compound & space group & method & result \\
\hline
La2Zr2O5S2 & I4/mmm & HSE & calculated smallest valence-to-conduction band separation at the same k-point 3.27 eV; calculated E$_g$^SOC 3.22 eV \\
Sr$_3$TeO$_4$Br$_2$ & Amm2 & r²SCAN & calculated smallest valence-to-conduction band separation at the same k-point 4.06 eV; calculated E$_g$^SOC 3.91 eV \\
Mg3MoN4 & C2/m & HSE & calculated smallest valence-to-conduction band separation at the same k-point 3.22 eV; calculated E$_g$^SOC 2.71 eV \\
Ba$_2$H$_3$F$_{18}$AsB$_2$ & P6$_3$/mmc & HSE & calculated smallest valence-to-conduction band separation at the same k-point 8.27 eV; calculated E$_g$^SOC 8.27 eV \\
PuNp$_2$Rb$_3$Te$_6$ & P$\bar{3}$1m & HSE & calculated smallest valence-to-conduction band separation at the same k-point 2.01 eV \\
Ba5Yb8Zn4O21 & I4/m & r²SCAN & calculated smallest valence-to-conduction band separation at the same k-point 0.75 eV; calculated E$_g$^SOC 0.63 eV \\
K$_3$AsS$_3$ & P2$_1$3 & HSE & calculated smallest valence-to-conduction band separation at the same k-point 3.60 eV; calculated E$_g$^SOC 3.58 eV \\
Sn$_2$Sr$_6$NF & Fm$\bar{3}$m & HSE & calculated smallest valence-to-conduction band separation at the same k-point 0.32 eV; calculated E$_g$^SOC 0.19 eV; calculated direct gap E$_g$,dir with spin-orbit coupling included 0.19 eV \\
PuO2Cl2 & Pnma & r²SCAN & calculated smallest valence-to-conduction band separation at the same k-point 1.38 eV; calculated E$_g$^SOC 1.30 eV \\
CH$_3$LaO$_7$S & P4$_3$ & HSE & calculated smallest valence-to-conduction band separation at the same k-point 6.50 eV; calculated E$_g$^SOC 6.50 eV \\
KNaLi2(SO4)2 & P212121 & HSE & calculated smallest valence-to-conduction band separation at the same k-point 7.36 eV; calculated E$_g$^SOC 7.34 eV \\
CeCs$_3$F$_6$ & Fm$\bar{3}$m & GW (G₀W₀@r2SCAN) & calculated smallest valence-to-conduction band separation at the same k-point 2.67 eV; absolute energy difference between the majority- and minority-spin VBMs 5.88 eV; energy separation between the spin-up and spin-down conduction band minima 0.00 eV; QP renormalization factor Z$_{VBM}$ 0.73; Z$_{CBM}$ 0.89 \\
Y₆MnBr₁₀ & #2 & HSE & calculated smallest valence-to-conduction band separation at the same k-point 0.66 eV \\
Bi$_2$Ba$_2$Si$_4$O$_{13}$ & C2/c & HSE & calculated smallest valence-to-conduction band separation at the same k-point 5.33 eV; calculated E$_g$^SOC 4.70 eV; calculated direct gap E$_g$,dir with spin-orbit coupling included 4.77 eV \\
MgGeBr$_4$ & C2/m & r2SCAN+rVV10 & calculated smallest valence-to-conduction band separation at the same k-point 3.04 eV \\
MoK$_2$Cl$_4$F$_2$ & P$\bar{1}$ & HSE & calculated smallest valence-to-conduction band separation at the same k-point 1.99 eV \\